First-principles data

wurtzite GaN with Sc on 41.7% of the cation sites, (0001) film at +2% biaxial strain, one quasi-random Ga28Sc20N48 cell, lowest unconstrained path found for polarization reversal in 48 formula units | GGA-PBEsol (remark: not checked against measurements) | polarization reversal barrier 56.0 meV per formula unit
polar orthorhombic (Pca21) ZrO2 with Ca on 3.12% of the cation sites and compensating vacancies on 1.56% of the O sites, (111) film at -2% biaxial strain, one quasi-random Zr31CaO63 cell, uniform polarization reversal with the polar and spacer layers swapping roles | LDA (remark: not checked against measurements) | polarization reversal barrier 40.1 meV per formula unit | relative energy of the reversed state (initial state = 0, dopants not redistributed) 30.7 meV per formula unit | P$_s$ along c (ΔP/2) 54.1 μC/cm2
polar Pca2₁ ZrO$_2$ with cation-site fractions of 12.5% La and 12.5% Ta, fully relaxed, one Zr$_{24}$La$_4$Ta$_4$O$_{64}$ SQS, uniform switching through the tetragonal P4_2/nmc structure | GGA-PBEsol (remark: not checked against measurements; the polar phase is strongly distorted) | polarization reversal barrier 13.1 meV per formula unit | relative energy of the reversed state (initial state = 0, dopants not redistributed) -2.8 meV per formula unit | P$_s$ along c (ΔP/2) 38.3 μC/cm2
polar orthorhombic (Pca21) HfO$_2$ with Ce on 6.25% of the cation sites, (001) film, -1% biaxial strain, one Hf$_{30}$Ce$_2$O$_{64}$ SQS, lowest-barrier unconstrained switching path found, 32 f.u. | GGA-PBEsol (remark: not checked against measurements) | polarization reversal barrier 36.4 meV per formula unit
polar o-HfO$_2$ co-doped with cation-site Sc (6.25%) and anion-site F (3.12%), zero stress, single Hf$_{30}$Sc$_2$O$_{62}$F$_2$ SQS, homogeneous polarization switching via Pbcm, O ions crossing the cation planes | GGA-PBEsol (remark: not checked against measurements) | polarization reversal barrier 159.7 meV per formula unit | relative energy of the reversed state (initial state = 0, dopants not redistributed) 0.0 meV per formula unit | P$_s$ along c (ΔP/2) 66.1 μC/cm2
wurtzite GaN with Ca on 4.17% of the cation sites and Nb on 2.08% of the cation sites, stress-free, one quasi-random Ga45Ca2NbN48 cell, lowest unconstrained path found for polarization reversal in 48 formula units | HSE06 on r²SCAN+rVV10 geometries (remark: not checked against measurements) | polarization reversal barrier 100.1 meV per formula unit
polar orthorhombic (Pca21) HfO$_2$ with Ce on 12.5% of the cation sites, fully relaxed, one Hf$_{28}$Ce$_4$O$_{64}$ SQS, uniform switching through the tetragonal P4_2/nmc structure | LDA (remark: not checked against measurements) | polarization reversal barrier 49.0 meV per formula unit | relative energy of the reversed state (initial state = 0, dopants not redistributed) 3.6 meV per formula unit | P$_s$ along c (ΔP/2) 50.7 μC/cm2
Pca2₁ HfO$_2$ with 3.12% Ca on cation sites, compensated by vacancies on 1.56% of O sites, biaxially strained (+2%) (111) film, single Hf$_{31}$CaO$_{63}$ SQS, coherent polarization reversal through the tetragonal structure | GGA-PBEsol (remark: not checked against measurements; the tetragonal structure is no minimum here, so the path may pass by others) | polarization reversal barrier 45.0 meV per formula unit | relative energy of the reversed state (initial state = 0, dopants not redistributed) 9.2 meV per formula unit | P$_s$ along c (ΔP/2) 45.0 μC/cm2
polar Pca2₁ HfO$_2$ with cation-site fractions of 3.12% In and 3.12% Nb, fully relaxed, one Hf$_{30}$InNbO$_{64}$ SQS, uniform switching through the tetragonal P4_2/nmc structure | LDA (remark: not checked against measurements) | polarization reversal barrier 74.1 meV per formula unit | relative energy of the reversed state (initial state = 0, dopants not redistributed) -0.6 meV per formula unit | P$_s$ along c (ΔP/2) 56.9 μC/cm2
wurtzite AlN co-doped with Mg on 2.08% of cation sites and O on 2.08% of anion sites, cell relaxed to zero stress, single Al$_{47}$MgN$_{47}$O SQS, all units switched together via the layered hexagonal phase | LDA (remark: not checked against measurements) | polarization reversal barrier 182.1 meV per formula unit | relative energy of the reversed state (initial state = 0, dopants not redistributed) 0.0 meV per formula unit
wurtzite Al$_{0.75}$Sc$_{0.25}$N doped with 16.7% Y on the cation sites, film orientation (0001), biaxial strain +2%, one Al$_{28}$Sc$_{12}$Y$_8$N$_{48}$ SQS, switching path: uniform, via layered hexagonal | r²SCAN (remark: not checked against measurements) | polarization reversal barrier 149.1 meV per formula unit | relative energy of the reversed state (initial state = 0, dopants not redistributed) 0.2 meV per formula unit
wurtzite Al$_{0.75}$Sc$_{0.25}$N doped with 8.33% B on the cation sites, film orientation (0001), biaxial strain +1%, one Al$_{32}$Sc$_{12}$B$_4$N$_{48}$ SQS, switching path: uniform, via layered hexagonal | r²SCAN+rVV10 (remark: not checked against measurements) | polarization reversal barrier 171.3 meV per formula unit | relative energy of the reversed state (initial state = 0, dopants not redistributed) 11.4 meV per formula unit
Pca2₁ HfO$_2$ with 12.5% Sm on cation sites, compensated by vacancies on 3.12% of O sites, all stresses relaxed to zero, one SQS model Hf$_{28}$Sm$_4$O$_{62}$, homogeneous (not domain-wall) switching with polar and spacer layers swapped | LDA (remark: not checked against measurements; includes an atom's hop to another site) | polarization reversal barrier 50.7 meV per formula unit | relative energy of the reversed state (initial state = 0, dopants not redistributed) 42.0 meV per formula unit | P$_s$ along c (ΔP/2) 44.3 μC/cm2
oxygen-doped wurtzite AlN (6.25% of the anion sites) with 2.08% compensating cation vacancies, stress-free Al$_{47}$N$_{45}$O$_3$ supercell, lowest-barrier unconstrained polarization reversal pathway found in 48 f.u. | r²SCAN (remark: not checked against measurements) | polarization reversal barrier 80.0 meV per formula unit
polar orthorhombic (Pca21) Hf$_{0.5}$Zr$_{0.5}$O$_2$ with Ge on 6.25% of the cation sites, (001) layer under equibiaxial strain of -1%, one Hf$_{15}$Zr$_{15}$Ge$_2$O$_{64}$ special quasi-random cell, domain-wall-free switching with interchange of spacer and polar sublayers | GGA-PBEsol (remark: not checked against measurements) | polarization reversal barrier 35.8 meV per formula unit | relative energy of the reversed state (initial state = 0, dopants not redistributed) 0.1 meV per formula unit | P$_s$ along c (ΔP/2) 49.3 μC/cm2
wurtzite GaN doped with 8.33% Dy on the cation sites, zero external stress, single Ga$_{44}$Dy$_4$N$_{48}$ SQS cell, lowest-lying free (unconstrained) switching path found, 48-f.u. cell | r²SCAN (remark: not checked against measurements) | polarization reversal barrier 95.9 meV per formula unit
wurtzite GaN with In on 33.3% of the cation sites, stress-free, one quasi-random Ga32In16N48 cell, lowest unconstrained path found for polarization reversal in 48 formula units | HSE06 on r²SCAN+rVV10 geometries (remark: not checked against measurements) | polarization reversal barrier 104.0 meV per formula unit
Pca2₁ ZrO$_2$ with 6.25% Ba on cation sites, compensated by vacancies on 3.12% of O sites, zero stress, single Zr$_{30}$Ba$_2$O$_{62}$ SQS, homogeneous polarization switching via Pbcm, O ions crossing the cation planes | r²SCAN+rVV10 (remark: not checked against measurements) | polarization reversal barrier 112.9 meV per formula unit | relative energy of the reversed state (initial state = 0, dopants not redistributed) 0.1 meV per formula unit | P$_s$ along c (ΔP/2) 59.8 μC/cm2
Zn-Nb co-doped wurtzite GaN with 4.17% Zn and 2.08% Nb on the cation sites, zero external stress, single Ga$_{45}$Zn$_2$NbN$_{48}$ SQS cell, lowest-lying free (unconstrained) switching path found, 48-f.u. cell | r²SCAN (remark: not checked against measurements) | polarization reversal barrier 110.3 meV per formula unit
Pca2₁ HfO$_2$ with 12.5% Sc on cation sites, compensated by vacancies on 3.12% of O sites, all stresses relaxed to zero, one SQS model Hf$_{28}$Sc$_4$O$_{62}$, homogeneous (not domain-wall) switching with polar and spacer layers swapped | LDA (remark: not checked against measurements) | polarization reversal barrier 58.2 meV per formula unit | relative energy of the reversed state (initial state = 0, dopants not redistributed) 31.4 meV per formula unit | P$_s$ along c (ΔP/2) 47.4 μC/cm2
polar orthorhombic (Pca21) ZrO2, stress-free, uniform polarization reversal with the polar and spacer layers swapping roles | r²SCAN+rVV10 (remark: not checked against measurements; the band's highest image may be no saddle; another path to the same state is lower) | polarization reversal barrier 109.1 meV per formula unit
polar orthorhombic (Pca21) HfO2 with Ba on 3.12% of the cation sites and compensating vacancies on 1.56% of the O sites, (001) film at +2% biaxial strain, one quasi-random Hf31BaO63 cell, lowest unconstrained path found for polarization reversal in 32 formula units | r²SCAN (remark: not checked against measurements; the path passes a structure below both polar states; its saddle is one of uniform reversal) | polarization reversal barrier 17.1 meV per formula unit
Pca2₁ ZrO$_2$ with 3.12% Mg on cation sites, compensated by vacancies on 1.56% of O sites, (111) layer under equibiaxial strain of -1%, one Zr$_{31}$MgO$_{63}$ special quasi-random cell, domain-wall-free switching with interchange of spacer and polar sublayers | r²SCAN+rVV10 (remark: not checked against measurements) | polarization reversal barrier 42.9 meV per formula unit | relative energy of the reversed state (initial state = 0, dopants not redistributed) 22.9 meV per formula unit | P$_s$ along c (ΔP/2) 52.1 μC/cm2 | spontaneous polarisation normal to the film surface, P$_s$,⊥ 30.7 μC/cm2
w-ZnO, (0001) thin film, -1% epitaxial strain, lowest unconstrained path found for ferroelectric switching of 48 f.u. | GGA-PBEsol (remark: not checked against measurements) | polarization reversal barrier 65.9 meV per formula unit